Compound, Space group, System, Method, Remark, Result
In3Au4Mn, #139, -, MACE-MPA-0 (machine-learned potential), without LO-TO splitting, highest optical phonon frequency at Γ 138 cm^-1
Na2TeCl4Br2, #139, -, HSE06, -, calculated minimum direct energy gap 3.225 eV
RhCo, #62, in the CoNi lattice, r2SCAN, -, DOS within ~0.2 eV of E_F 1.049 states/eV per atom; degree of spin polarisation around E_F 16.74 %; largest local magnetic moment (spin contribution) 1.850 μ_B
Fe3Al2Ge, #166, -, PBEsol, not the ground state, DOS within ~0.2 eV of E_F 0.503 states/eV per atom; degree of spin polarisation around E_F -23.07 %; largest local magnetic moment (spin contribution) 1.568 μ_B; MAE (positive for easy axis) 0.135 meV/atom; magnetocrystalline anisotropy energy per unit volume (positive values favor an easy axis) 1.712 MJ/m³; orbital contribution to the magnetic moment of the most magnetic element 0.055 μ_B
Zn3STe2, #44, -, PET-OMat-S (machine-learned potential), -, volume per atom 26 A^3/atom
Al2Ga3P4As, #160, +1.5% (0001) biaxial strain, PBEsol, doubtful, CBM effective mass 0.36 m_e
C6H8As2, P21/c, at 2 GPa, rVV10, -, CBM effective mass 0.42 m_e
NiCa2O3F, #129, in the Sr2NiO3F lattice, PBEsol, -, DOS within ~0.4 eV of E_F 0.325 states/eV per atom; degree of spin polarisation around E_F 11.27 %; largest local magnetic moment (spin contribution) 0.665 μ_B
KGeVCl6, #5, parallel (FM) spin order, SCAN0, -, largest local magnetic moment (spin contribution) 1.900 μ_B
Ti3TaC3, Cmcm, -0.8% biaxial strain in the (010) plane, PBEsol, -, volume per atom 11 A^3/atom
C2H3P, #36, under 4.5 GPa pressure, rVV10, -, volume per atom 10 A^3/atom
HgSnPb2Te4, #166, -, SevenNet-0 (machine-learned potential), -, formation enthalpy -0.3 eV per atom